Calculated properties

amorphous WO3 with 4.1 OH per nm² (a model of tungsten's native oxide), reaction O-H* + RuCp2 → O-Ru(C5H5)* + CpH (RuCp2 = bis(cyclopentadienyl)ruthenium), 1.46 nm² cell, gas at 10 Pa / transition-state theory on optB88-vdW//r2SCAN+rVV10 (remark: r2SCAN+rVV10 missed its lab check on sticking probabilities; an approximate top, which may be no true saddle; one patch of a glass that a learned potential made; other bonds change too; with estimated vibrations) / lg(r_net / s⁻¹) per site, competing pathways excluded, T = 150 °C -0.2 / lg(r_net / s⁻¹) per site, competing pathways excluded, T = 250 °C -0.1 / lg(r_net / s⁻¹) per site, competing pathways excluded, T = 350 °C 0.0 / lg(r_net / s⁻¹) per site, competing pathways excluded, T = 450 °C 0.0
cubic scandium trialuminide (space group Pm-3m), interstitial hydrogen diffusion / PBEsol on rescaled r2SCAN geometries (remark: not checked against measurements) / classical energy barrier to three-dimensional migration (no ZPE) 0.21 eV / energy barrier to diffusion in 3D with zero-point vibrational energy from r2SCAN 0.20 eV
gaseous AlH2(Me-amd), 10 Pa in 100 Pa of N2, Me-amd: N,N'-dimethylacetamidinate / unimolecular rate theory on CCSD(T)//PBE0-D3(BJ) (remark: the same calculation in ωB97M-V missed its lab check on main-group rates) / log10 of the total unimolecular decomposition rate constant in s⁻¹ at 100 °C, one-step channels -19.0 / log10 of the total unimolecular decomposition rate constant in s⁻¹ at 200 °C, one-step channels -12.5 / log10 of the total unimolecular decomposition rate constant in s⁻¹ at 300 °C, one-step channels -8.2 / log10 of the total unimolecular decomposition rate constant in s⁻¹ at 400 °C, one-step channels -5.2 / T_dec (total one-step unimolecular decomposition rate = 0.01 s⁻¹) 545 °C
3C-carborundum (space group F-43m), zirconium substitutional on silicon, zero net charge / PBEsol (partly with r2SCAN force constants) + T-matrix and Boltzmann transport (remark: the same calculation in r2SCAN missed its lab check; may not be converged in the phonon mesh; rough, as it's largely extrapolated to long waves; from a small supercell, whose images affect the defect strongly) / phonon thermal conductivity at 300 K and a defect density of 1 × 10²¹ cm⁻³ 68.1 W m⁻¹ K⁻¹